* Li3Mg3Ag2 [Amm2], -1% biaxial strain in the (001) plane: DFT (PBEsol) lattice constant a 4.763 angstrom, lattice parameter b 5.830 angstrom, length of lattice vector c 10.27 angstrom, calculated density 3.604 g cm⁻³, average nearest-neighbor distance 2.848 angstrom, d_min(Mg–first shell) 2.817 angstrom
* Ti2VSnSe8 [P-3m1, #164]: PBE+D3(BJ) lattice constant a 3.566 angstrom, length of lattice vector c 23.43 angstrom, calculated density 5.772 g cm⁻³, average nearest-neighbor distance 2.576 angstrom, d_min(Se–first shell) 2.524 angstrom, largest Se–ligand distance in the first coordination shell 2.662 angstrom
* ScYN2 [P3m1], at 3 GPa: DFT (PBE) lattice constant a 3.841 angstrom, length of lattice vector c 4.783 angstrom, calculated density 4.397 g cm⁻³, average nearest-neighbor distance 2.181 angstrom, ⟨dNN⟩ (Y site, 4-fold coordination) 2.253 angstrom
* CrFePtNi [Pmm2, #25]: DFT (PBEsol) lattice constant a 2.625 angstrom, lattice parameter b 3.621 angstrom, length of lattice vector c 5.105 angstrom, calculated density 12.37 g cm⁻³, average nearest-neighbor distance 2.416 angstrom
* Bi4Sb2Te9 [C2/m, #12], (001) in-plane biaxial strain of +4.5%: PBE+D3(BJ) lattice constant a 23.62 angstrom, lattice parameter b 4.541 angstrom, length of lattice vector c 10.91 angstrom, calculated density 7.210 g cm⁻³, average nearest-neighbor distance 3.104 angstrom, d_min(Bi–first shell) 3.098 angstrom
* LiFe6SnGe3 [R3m, #160], (0001) in-plane biaxial strain of -2.4%: DFT (PBEsol) lattice constant a 4.932 angstrom, length of lattice vector c 19.85 angstrom, calculated density 8.087 g cm⁻³, average nearest-neighbor distance 2.432 angstrom, d_min(Fe–first shell) 2.400 angstrom, largest Fe–ligand distance in the first coordination shell 3.073 angstrom
* TiV2NbO8 [C2/m, #12], (010) in-plane biaxial strain of -1%: DFT (PBE) lattice constant a 9.249 angstrom, lattice parameter b 5.958 angstrom, length of lattice vector c 4.626 angstrom, calculated density 4.829 g cm⁻³, average nearest-neighbor distance 1.962 angstrom, d_min(V–first shell) 1.953 angstrom
* InScO3 [R3c, #161]: DFT (PBEsol) lattice constant a 5.410 angstrom, length of lattice vector c 14.44 angstrom, calculated density 5.657 g cm⁻³, average nearest-neighbor distance 2.074 angstrom, d_min(Sc–first shell) 2.061 angstrom, largest Sc–ligand distance in the first coordination shell 2.194 angstrom
* ZrPtS2Se2 [P2/m, #10]: PBE+D3(BJ) lattice constant a 5.868 angstrom, lattice parameter b 3.683 angstrom, length of lattice vector c 5.923 angstrom, calculated density 6.634 g cm⁻³, average nearest-neighbor distance 2.497 angstrom, lattice parameter β (conventional cell) 96.30 °
* SmCoNi3C [P6/mmm, #191]: DFT (PBE) lattice constant a 5.057 angstrom, length of lattice vector c 6.798 angstrom
* Fe2Ni2O [Cmmm, #65], uniaxial strain ∥ [001]: -0.75%: DFT (PBEsol) lattice constant a 6.168 angstrom, lattice parameter b 6.627 angstrom, length of lattice vector c 2.576 angstrom, calculated density 7.730 g cm⁻³, average nearest-neighbor distance 1.966 angstrom, d_min(Ni–first shell) 1.913 angstrom
* LiScF4 [Cmmm, #65], at 1 GPa: DFT (PBEsol) lattice constant a 6.534 angstrom, lattice parameter b 6.566 angstrom, length of lattice vector c 3.196 angstrom, calculated density 3.098 g cm⁻³, average nearest-neighbor distance 1.980 angstrom, ⟨dNN⟩ (Li site, 6-fold coordination) 2.040 angstrom